Calculated properties

Formula	Space group	Case	Method	Remark	Result
hydroxylated monoclinic HfO2(001), with 7.6 bridging OH per nm², then modified (OH replaced by F: 0.9 per nm²)	-	recoil ejection of HfF from the surface, kick along the outward normal to the entire HfF group with the ligands it shares with neighbours, 5 Hf–O and 1 F–Hf surface bonds, Hf 1.75 Å beneath the top atom, cell area 1.06 nm², 0 K	PBEsol on r2SCAN geometries	not checked against measurements	energy cost of removing a neutral HfF group with both fragment and surface held rigid 20.38 eV
amorphous In-Ga-Zn oxide (In:Ga:Zn = 1:1:2)	-	O atom (neighbours Zn at 1.90 Å (which has 4 O), Zn at 1.93 Å (4 O), In at 2.14 Å (5 O)), defect-free, quenched sample 5, 1 eV broadening, energy scale calibrated to ZnO's measured peak	r2SCAN with half a core hole	not checked against measurements; a learned potential made the glass	oxygen K-edge photoabsorption cross section at peak 1 of 2 0.78 Mb; X-ray absorption cross-section σ at the 2nd of 2 O K-edge peaks 1.19 Mb
reaction Al(EtCp)I2* → AlI2* + (EtCp)* on Al/Ir-terminated IrAl(110)	-	-	harmonic transition-state theory on rev-vdW-DF2	this method missed its lab check on barriers; further bonds break past the saddle	lg(k_rev/s⁻¹) at 300 °C, site-normalised, unit coverages 7.6
amorphous SiBCN (hydrogen content 8 at.%, cell composition Si₂₈B₂₄N₅₄C₈H₁₀)	-	one NO molecule, site of lowest insertion energy in one supercell, nearest atom of the unperturbed glass 2.7 Å from its center, tightest contact O–H 2.48 Å	rev-vdW-DF2 on r2SCAN+rVV10 geometries	not checked against measurements; the glass is a bond-switching model; the search can miss sites where the gas takes an electron or reacts; for the intact gas, which may also react with the glass	solution energy (relative to the free gas, negative if bound) -0.44 eV
TiSi₂	Fddd	vacancy-mediated Cd diffusion, replacing silicon, with a silicon-site vacancy as its partner, axes labelled in order of increasing length a, b, c	DFT (r2SCAN)	not checked against measurements	solute–vacancy binding energy (positive = attractive) 0.58 eV
wurtzite GaN	P63mc	Be on Ga's site next to interstitial F, in its lowest form at each charge	hybrid DFT (HSE06)	not checked against measurements	algebraically smallest eigenvalue of P_ij, the elastic dipole tensor, in the 0 charge state (positive if the crystal expands) -2.3 eV; middle principal value of the elastic dipole tensor P_ij at q = 0 (positive = expands the crystal) -0.6 eV; highest principal component of the elastic dipole tensor, P_max (charge state 0, positive for expansion of the host) 14.5 eV
a-MgAl₂O₄	-	one Ne atom, site of lowest insertion energy in one supercell, nearest atom of the unperturbed glass 2.46 Å from its center, tightest contact Ne–O 2.58 Å	PBE0-D3(BJ) on r2SCAN+rVV10 geometries	not checked against measurements; a learned potential made the glass	solution energy (relative to the free gas, negative if bound) 0.43 eV
Sc,Cl-codoped monoclinic Hf₀.₅Zr₀.₅O₂ (P21/c) with Sc on 6.25% of cation sites and Cl on 3.12% of anion sites	-	fully relaxed, single Hf₁₅Zr₁₅Sc₂O₆₂Cl₂ SQS	r2SCAN+rVV10	-	⟨Z*⟩ of Sc 3.85 e; ⟨Z*⟩ of Hf 5.18 e; ⟨Z*⟩ of Zr 5.26 e; ⟨Z*⟩ of O -2.61 e; ⟨Z*⟩ of Cl -1.18 e
gaseous TiCpF3	-	name: (cyclopentadienyl)trifluorotitanium	binary-encounter-Bethe (BEB) theory on G0W0 levels//ωB97X-D3(BJ)	not checked against measurements	electron-impact ionisation rate coefficient for Maxwellian electrons at kT = 2 eV 2.5e-16 m³/s; electron-impact ionisation rate coefficient for Maxwellian electrons at kT = 3 eV 2.3e-15 m³/s; electron-impact ionisation rate coefficient for Maxwellian electrons at kT = 5 eV 1.7e-14 m³/s; electron-impact ionisation rate coefficient for Maxwellian electrons at kT = 10 eV 1e-13 m³/s
otherwise uncovered germanium (001) surface with 2×1 periodicity	-	reaction Br* + H* → HBr(g) (recombinative desorption) at the two atoms of one dimer (Ge-Br and Sn-H), surface cell area 2.56 nm²	r2SCAN+rVV10	-	transition-state interatomic distance of the Br–H bond made in the reaction 1.58 Å; TS bond length of the Sn–H bond that is cleaved 2.21 Å; TS bond length of the Ge–Br bond that is cleaved 2.72 Å; lower bound on the size of the imaginary frequency along the reaction coordinate at the TS 90 cm-1
AlIn₃As₄	P4̄3m	substitutional Ir on the In site (Ir_In), alloy with an ordered atomic arrangement	r2SCAN+rVV10 with HSE06 band edges	-	ZPL position for hole capture by a center of charge 0 0.54 eV; Franck–Condon shift for hole capture at charge 0 0.17 eV; ⟨ħω⟩ (h⁺ capture, initial q = 0) 21 meV; HR factor S, lower limit (h⁺ capture, charge state 0) 7.9; classical activation barrier to radiationless hole capture at a centre of charge 0 0.21 eV; spectral width of the emission at T = 300 K (h⁺ capture, initial q = 0) 0.23 eV
rutile GeO2	P42/mnm	Pd on Ge's site, charge -1, spin 1/2, about C2h symmetry	PBEsol on HSE06 geometries	-	total net spin on germanium atoms 0.04 electrons; total net spin on oxygen atoms 0.37 electrons; total net spin on palladium atoms 0.60 electrons